First-principles data

DFT (r2SCAN) predicts that rock-salt scandium arsenide has a G-modulus of 61 GPa and a Young modulus of 151 GPa.